First-principles data

According to HSE06 hybrid DFT, IrCu8 (space group I4/mmm) (+1.5% uniaxial strain along [110]) has an electronic DOS in a window of about ±0.2 eV centered on the Fermi energy of 0.288 states/eV per atom, an E(ε) − E(0) of 0.640 meV/atom and a uniaxial stress σ (positive in tension) of 1.042 GPa. According to HSE06 hybrid DFT, CaSc2Rh3 (space group P4/mmm) has an electronic DOS in a window of about ±0.2 eV centered on the Fermi energy of 0.288 states/eV per atom, a modulus of rigidity (Hill average) of 54.51 GPa, a modulus of elasticity (Hill average) of 140.8 GPa, an elastic constant C11 of 215.4 GPa, an elastic constant C12 of 72.68 GPa and an elastic constant C13 of 61.70 GPa. At the LAK level, Cu3Ni (space group Pm-3m) shows an electronic DOS in a window of about ±0.2 eV centered on the Fermi energy of 0.546 states/eV per atom and a ⟨vF⟩ of 4.243 10⁵ m/s. According to MGGAC, Au2ZnSiO4 (space group I-4) (in the unit cell of Ag2ZnSiO4) has an electronic DOS in a window of about ±0.2 eV centered on the Fermi energy of 0.374 states/eV per atom.